Within DFT-PBEsol, the point defect Ni_{Fe} in orthorhombic FeNbO4 in F222 (1 in every 6 substituted) is found to have a total spin magnetic moment of the cell of 2.001 μ_B and a largest on-site spin moment of 3.642 μ_B.
Within DFT-PBEsol, the point defect Hf_{Sc} in trigonal ScAgP2S6 in P-31c (1 in every 4 substituted) (remark: doubtful) is found to have a total spin magnetic moment of the cell of 0.105 μ_B and a largest on-site spin moment of 0.057 μ_B.
Within vdW-DF-C09, the point defect N_{O} (6-fold site) in tetragonal ordered SrZr0.5Ti0.5O3 in I4/m (1 in every 18 substituted) is found to have a total spin magnetic moment of the cell of 1 μ_B and a largest on-site spin moment of 0.590 μ_B.
The point defect Sn_{Al} in cubic RuCuAl in F-43m (1 in every 8 substituted) was studied in DFT-PBEsol (remark: doubtful: the moment doesn't fit the electron count, so bands are partly filled on this k-mesh), where its total spin magnetic moment of the cell equals 0.800 μ_B and its largest on-site spin moment equals 0.096 μ_B.
The point defect P_{Se} in orthorhombic Na2MgSe2 in Ibam (1 in every 12 substituted) was studied in DFT-r2SCAN, where its total spin magnetic moment of the cell equals 0.999 μ_B and its largest on-site spin moment equals 0.326 μ_B.
The neutral point defect Li_{Se} in cubic ordered Li2Se0.25S0.75 in Pm-3m (simulation box of 48 atoms) was studied in DFT-PBE, where its total spin magnetic moment of the cell equals 1 μ_B and its largest on-site spin moment equals 0.116 μ_B.
Within DFT-r2SCAN, a neutral Li interstitial in CoGa2O4 in Fd-3m (28-atom cell) is found to have a total spin magnetic moment of the cell of 0.927 μ_B and a largest on-site spin moment of 2.549 μ_B.
The neutral point defect V_{F} (next to 4 Ba) in t-BaSnF4 (simulation box of 24 atoms) was studied in vdW-DF-cx (remark: doubtful), where its total spin magnetic moment of the cell equals 0.333 μ_B and its largest on-site spin moment equals 0.102 μ_B.
Within PBE+U, La substituting for Sr in BaSrTiSnO6 in F-43m (1 in 4) (remark: doubtful) is found to have a total spin magnetic moment of the cell of 0.115 μ_B and a largest on-site spin moment of 0.024 μ_B.
The point defect Al_{Si} (site 2 of 2) in triclinic ordered Sn0.25Ge0.25Si0.5O2 in P1 (1 in every 4 substituted) was studied in DFT (LDA), where its total spin magnetic moment of the cell equals 1 μ_B and its largest on-site spin moment equals 0.185 μ_B.
The point defect Sb_{Ge} in cubic ordered Si0.875Ge0.125 in P-43m (1 in every 4 substituted) was studied in DFT-r2SCAN (remark: doubtful), where its total spin magnetic moment of the cell equals 0.272 μ_B and its largest on-site spin moment equals 0.006 μ_B.
Within PBE+D3(BJ), the point defect Ge_{Ga} (site 3 of 4) in trigonal ordered GaTe0.25Se0.5S0.25 in P3m1 (1 in every 16 substituted) (remark: doubtful) is found to have a total spin magnetic moment of the cell of 0.090 μ_B and a largest on-site spin moment of 0.010 μ_B.
Ga substituting for Si in 2H-SiC in P63mc (1 in 18) was studied in r2SCAN+D3(BJ) (remark: doubtful), where its total spin magnetic moment of the cell equals 0.333 μ_B and its largest on-site spin moment equals 0.031 μ_B.
The neutral point defect V_{As} (site 2 of 5) in monoclinic ordered Ga0.8Al0.2As in Cm (simulation box of 30 atoms) was studied in DFT (LDA) (remark: doubtful), where its total spin magnetic moment of the cell equals 0.250 μ_B and its largest on-site spin moment equals 0.044 μ_B.
A neutral P-on-I antisite in MgCdPI in P3m1 (under -1% of biaxial strain in the (0001) plane (on the ordered crystal's own axes), 36-atom cell) was studied in DFT-PBE (remark: doubtful: the moment doesn't fit the electron count, so bands are partly filled on this k-mesh), where its total spin magnetic moment of the cell equals 0.916 μ_B and its largest on-site spin moment equals 0.066 μ_B.
The point defect Sn_{Ga} in a sheet of GaTeCl (1 in every 12 substituted) was studied in DFT (LDA), where its total spin magnetic moment of the cell equals 1 μ_B and its largest on-site spin moment equals 0.128 μ_B.
Within DFT-PBEsol, the point defect Ge_{Al} in w-AlN ((0001)-oriented, in-plane biaxial strain of +2.4%, 1 of 36 sites doped) (remark: doubtful: the moment doesn't fit the electron count, so bands are partly filled on this k-mesh) is found to have a total spin magnetic moment of the cell of 0.778 μ_B and a largest on-site spin moment of 0.110 μ_B.
The neutral point defect Se_{W} (next to 3 S and 3 Se) in hexagonal WSeS in P-6m2 (simulation box of 36 atoms) was studied in DFT (LDA), where its total spin magnetic moment of the cell equals 0.073 μ_B and its largest on-site spin moment equals 0.022 μ_B.
The point defect Co_{Fe} (site 1 of 2) in rhombohedral LaBiFe2O6 in R3 (1 in every 6 substituted) was studied in DFT-PBE, where its total spin magnetic moment of the cell equals 0.996 μ_B and its largest on-site spin moment equals 3.688 μ_B.
Within PBE+D3(BJ), the point defect N_{S} in trigonal ordered SnS0.5Se1.5 in P3m1 (1 in every 4 substituted) (remark: doubtful) is found to have a total spin magnetic moment of the cell of 0.222 μ_B and a largest on-site spin moment of 0.084 μ_B.
The point defect P_{Se} in tetragonal Bi2O2Se in I4/mmm (1 in every 5 substituted) was studied in DFT-PBEsol (remark: doubtful), where its total spin magnetic moment of the cell equals 1 μ_B.
As substituting for Se (site 3 of 3) in W3MoSe6Te2 in Pmm2 (1 in 12) was studied in DFT (LDA) (remark: doubtful), where its total spin magnetic moment of the cell equals 0.000 μ_B and its largest on-site spin moment equals 0.000 μ_B.
Within WC, N substituting for O (site 2 of 2) in ScAl3O6 in R3 (8.33% N) is found to have a total spin magnetic moment of the cell of 1 μ_B and a largest on-site spin moment of 0.732 μ_B.
Within DFT-r2SCAN, the point defect In_{Si} (site 2 of 2) in tetragonal LaSi2NbO8 in I-4m2 (1 in every 8 substituted) (remark: doubtful: two programs disagree under PBEsol) is found to have a total spin magnetic moment of the cell of 1 μ_B.